First-principles data

At the r2SCAN level, Ca2Cu5Zn12 [R-3m, #166] shows a CIELAB lightness of 88, a colour parameter a* of 2, a colour coordinate b* of 11 and a CIELAB chroma of 11.
According to r2SCAN, TiGaAl [I41/amd, #141] has a CIELAB lightness of 77, a colour parameter a* of 1, a colour coordinate b* of 3 and a CIELAB chroma of 3.
At the r2SCAN level, Mg2Au4Ga [C2/m] shows a CIELAB lightness of 88, a colour parameter a* of -1, a colour coordinate b* of 0.00 and a CIELAB chroma of 1.
According to r2SCAN, Sc2Zn6Ge3 [P-62m, #189] has a CIELAB lightness of 83, a colour parameter a* of -2, a colour coordinate b* of 3 and a CIELAB chroma of 3.
According to r2SCAN, NdMg2Cu9 [P63/mmc, #194] has a CIELAB lightness of 85, a colour parameter a* of 7, a colour coordinate b* of 6 and a CIELAB chroma of 9.
At the r2SCAN level, Y2Al2Ge3 [C2/m] shows a CIELAB lightness of 75, a colour parameter a* of 0.00, a colour coordinate b* of 1 and a CIELAB chroma of 1.
According to r2SCAN, TiIrIn [C2/m, #12] has a CIELAB lightness of 76, a colour parameter a* of 1, a colour coordinate b* of 2 and a CIELAB chroma of 2.
At the r2SCAN+U level, Sr3NiFe2O9 [P-3m1, #164] shows a CIELAB lightness of 56, a colour parameter a* of 3, a colour coordinate b* of -21 and a CIELAB chroma of 21.
At the r2SCAN level, WMoNiB2 [Imm2] shows a CIELAB lightness of 78, a colour parameter a* of 0.00, a colour coordinate b* of 4 and a CIELAB chroma of 4.
At the r2SCAN level, TiMnPd2 [I4/mmm, #139] shows a CIELAB lightness of 78, a colour parameter a* of -2, a colour coordinate b* of 1 and a CIELAB chroma of 2.
At the r2SCAN level, YCuAg2 [Cmcm] shows a CIELAB lightness of 78, a colour parameter a* of 2, a colour coordinate b* of 5 and a CIELAB chroma of 5.
According to r2SCAN, AgTaS2 [P63/mmc] has a CIELAB lightness of 69, a colour parameter a* of -8, a colour coordinate b* of 20 and a CIELAB chroma of 21.